Crystal; Space group; Functional; Theoretical E_gap [eV]
Au2CaSiS4; Pmn21; DD-PBE0+SOC; 2.92